Computed values

| crystal | case | functional | remark | quadrupole coupling C_Q of ¹⁷O [MHz] | field-gradient asymmetry η |
|---|---|---|---|---|---|
| low-density non-crystalline InGaZnO$_4$ (mass density 5.24 g/cm³) | O atom (bonded to 1 In, 1 Ga and 2 Zn; 2.83 Å from the defect) at interstitial H (charge -1; as a hydroxyl; nearest metals Ga at 2.5 Å, In at 2.6 Å, In at 2.8 Å, In at 2.8 Å and In at 3.1 Å) | r2SCAN | such values missed their lab check; a learned potential made the glass; metals trap two of the electrons, and in HSE06 such forms are almost never as stable as charge +1 | 3.24 | 0.67 |